First-principles data

Calculations on rubidium dysprosium sulfate in Pnna with HSE (remark: 4f levels left out) yield a calculated least direct gap of 7.78 eV.